Calculated properties

We ran harmonic transition-state theory on optB88-vdW//rev-vdW-DF2 on the reaction SiF* → F* + Si* on Si-terminated NbSi2(10-12) precovered with 13.7 Si per nm² (1.53 nm² cell) (remark: the same calculation in rev-vdW-DF2 missed its lab check on clean surfaces' barriers; the surface itself rearranges; the layer has a lower arrangement that the search missed) and found that its 200 °C forward rate constant, log10(k/s⁻¹) is 7.1, its 300 °C forward rate constant, log10(k/s⁻¹) is 8.1, its 400 °C forward rate constant, log10(k/s⁻¹) is 8.8 and its log10 of the reverse rate constant in s⁻¹ at 300 °C, per site at unit coverages is 3.0.
When an O atom (of a hydroxyl; neighbours Ga at 1.88 Å (which has 4 O), Ga at 1.94 Å (5 O); H at 0.976 Å; 0.98 Å from the defect) at interstitial H (charge +1; as a hydroxyl; nearest metals Ga at 2.5 Å, Ga at 2.5 Å, Ga at 2.8 Å, Ga at 2.9 Å and Ga at 3.2 Å) in amorphous-phase Ga<sub>2</sub>O<sub>3</sub> is calculated with r2SCAN meta-GGA (remark: not checked against measurements; a learned potential made the glass; includes a lasting rearrangement of the glass; without the cell's charged background, about 0.2 eV higher per unit of positive charge; with the core hole its sign may differ), the ΔE<sub>B</sub>(O 1s, initial state) with respect to the pristine-film O average is 1.05 eV and the O 1s binding energy shift in the initial-state approximation, relative to the same atom without the defect is 0.66 eV.
We ran r²SCAN on r²SCAN+rVV10 geometries on a C atom (in C9H24N3O3Zr; bonded to 2 H, N and C; one of 2 alike) of the adsorbed product of the step O-Zr(NEtMe)3* + O3 → O-Zr(NEtMe)2(NMeCHMe-OOOH)* (earlier: Zr(NEtMe)4 binds at O-H and loses NEtMe as HNEtMe) on α-cristobalite SiO2(101) with 4.9 single silanols per nm² (coverage 0.61 per nm²) (remark: the product may have lower forms) and found that its C Bader charge (ground state) is 0.39 e, its Bader charge on core-ionised C, counting the hole's positive charge is -0.73 e, its gain in QTAIM electron population of the adsorbate due to the core hole (exaggerates the charge transfer) is 0.08 and its initial-state ΔBE(C 1s) range across like atoms (max − min) is 0.12 eV.
When CF* → C* + F* on Ir(100) is calculated with optB88-vdW//rev-vdW-DF2 (remark: the same calculation in rev-vdW-DF2 missed its lab check), the forward barrier E<sub>a</sub>,fwd, referenced to the adsorbed reactant is 1.28 eV.
When the tin-carbon pair (Sn<sub>Hf</sub>–C<sub>O</sub>) in baddeleyite-type hafnium oxide (in its lowest form at each charge) is calculated with r2SCAN meta-GGA (remark: not checked against measurements), the minimum eigenvalue of the elastic dipole tensor P(q = -2), electron chemical potential at the VBM (positive for a defect that expands the host) is 5.6 eV, the middle eigenvalue of the elastic dipole tensor, charge state -2, E<sub>F</sub> at the valence band maximum (positive for lattice expansion) is 12.6 eV and the largest principal value of the elastic dipole tensor in charge state -2 with the Fermi level at the VBM (positive for lattice expansion) is 20.9 eV.
When the vacancy-hafnium pair (V<sub>O</sub>–Hf<sub>Al</sub>) in sapphire (alumina) (charge 0, spin 1/2, about C1 symmetry) is calculated with PBEsol on HSE06 geometries, the total spin population on the Al atoms is 0.25 electrons, the total spin population on the Hf atoms is 0.49 electrons and the total spin population on the O atoms is 0.25 electrons.
When the gas-phase dissociative electron attachment e⁻ + SbH2(NHtBu) → SbH2 + NHtBu⁻ is calculated with r²SCAN-D4//ωB97X-D3(BJ) (remark: not checked against measurements), the thermochemical reaction threshold ΔE(0 K) is 1.47 eV.
We ran r2SCAN meta-GGA on β-Ga<sub>2</sub>O<sub>3</sub> (C2/m) with substitutional Mn_Ga at a concentration of 1.6×10²¹ cm⁻³ (4.17% of Ga sites) (periodic array of neutral dopants, site beside 6 O, at the undoped r2SCAN lattice, site symmetry m) (remark: not checked against measurements; another form is close in energy, and other methods may prefer it) and found that its mean stress-free linear lattice strain is 0.062 %, its ε<sub>a</sub>, dopant-induced strain along a with the cell relaxed is -0.406 %, its Δb/b₀ on relaxing the cell is 0.363 %, its dopant-induced linear strain perpendicular to a and b, cell relaxed is 0.228 %, its relative change in lattice parameter per unit dopant concentration is 0.39 Å^3 and its calculated lattice-strain contribution to the doping-induced band gap change is -0.013 eV.
We ran r²SCAN+rVV10 on a shorted capacitor of tetragonal (P4mm) BaTiO3 (001) on SrO-ended SrRuO3(001) and under Pt(001) (17 cation planes thick, ending in TiO2, cubic perovskite SrRuO3 and fcc Pt strained to fit the film, abrupt single-domain model, polarized away from the top interface, planes counted from the interface that the polarization points away from) (remark: not checked against measurements) and found that its cation ⟨q<sub>Bader</sub>⟩ in cation layer 1 is 2.18 e, its cation ⟨q<sub>Bader</sub>⟩ in cation layer 2 is 1.57 e, its cation ⟨q<sub>Bader</sub>⟩ in cation layer 3 is 2.29 e, its cation ⟨q<sub>Bader</sub>⟩ in cation layer 4 is 1.56 e, its cation ⟨q<sub>Bader</sub>⟩ in cation layer 5 is 2.29 e and its cation ⟨q<sub>Bader</sub>⟩ in cation layer 6 is 1.56 e.
When the lithium-arsenic pair (Li<sub>Ga</sub>–As<sub>N</sub>) in gallium nitride (GaN) (in its lowest form at each charge) is calculated with r2SCAN meta-GGA (remark: not checked against measurements), the relaxation volume in charge state -2 with the Fermi level at the valence band maximum is 15.8 Å^3, the relaxation volume in charge state -2 with the Fermi level at the conduction band minimum is 4.4 Å^3, the sensitivity of the defect formation energy to biaxial tensile strain in the (001) plane, charge state -2, electron chemical potential at the VBM is -266 meV/% and the formation energy strain slope, uniaxial tension ∥ [100], q = -2, E<sub>F</sub> − E<sub>VBM</sub> = 0 is -90 meV/%.
We ran HSE06 on r²SCAN geometries on an O atom (bonded to 1 In and 3 Ga; 2.95 Å from the defect) at an O vacancy holding two H (charge +2; as one H on metal and a hydroxyl; the missing O was bonded to 1 In, 2 Ga and 1 Zn; nearest metals Ga at 1.8 Å, Ga at 2.3 Å, In at 2.4 Å, Zn at 2.8 Å and Ga at 3.4 Å) in amorphous In-Ga-Zn oxide (In:Ga:Zn = 2:3:1) (remark: such values missed their lab check; a learned potential made the glass) and found that its ¹⁷O C_Q is 3.08 MHz.
When an extra F atom at the dangling bond of a C atom bound to three Si atoms in the vicinity of the Al<sub>2</sub>O<sub>3</sub>/4H-SiC(0001) interface (1.0 Å into the 4H-SiC from interface 2, the C face, (000-1), of 4H-SiC against Al2O3) is calculated with HSE06 hybrid DFT (remark: one site in one model; a metastable level; a lower structure may be missing; the passivant doesn't stay bonded at the defect; the defect moves or rebonds away from this site; involves a charge that breaks a bond of the interface's own; the carrier is trapped on other atoms nearby; its depth differs with its charge; this method missed its lab check), the -1/-2 CTL referenced to the 4H-SiC VBM is 1.02 eV.
We ran r²SCAN+rVV10 on wurtzite-structure GaN containing 16.7 at.% calcium and 16.7 at.% silicon relative to total cations ((0001) film at 0% biaxial strain, one quasi-random Ga32Ca8Si8N48 cell) (remark: not checked against measurements) and found that its ε<sub>⊥</sub>^S (static, E ⊥ c) is 10.68 and its c-axis static dielectric constant, strain-clamped is 11.90.
We ran r²SCAN+rVV10 on HF-covered rutile SnO<sub>2</sub>(110) (3.1 HF/nm², initially bare) (1.29 nm² cell) (remark: from a provisional projection; sensitive to the slab's thickness) and found that its mean H-O ICOHP for added H bonded to 1 O is -9.15 eV and its ICOBI_avg (H–O) for added H with 1 H–O bonds is 0.74.
We ran r²SCAN molecular dynamics on the recoil ejection of OH from the surface of hydroxylated anatase TiO2(001), with 4.7 terminal OH per nm² (kick along the outward normal to the group OH as a whole, which has 1 O-Ti bond to the surface and whose O lies 0.75 Å below the highest atom, 1.28 nm² cell at 0 K, one trajectory after a recoil of 5.724 eV) and found that its largest slab-atom displacement at the moment the ejected OH comes clear is 0.87 Å.
We ran r2SCAN meta-GGA on AlP (F-43m) with Si on 3.12% of the Al sites (7.6×10²⁰ cm⁻³) (periodic array of neutral dopants, at the undoped r2SCAN lattice, site symmetry -43m) (remark: not checked against measurements) and found that its average distance from Si to its nearest neighbors is 2.295 Å, its Si off-center displacement is 0.00 Å and its ⟨d<sub>NN</sub>⟩ of the replaced atom in the pure host is 2.372 Å.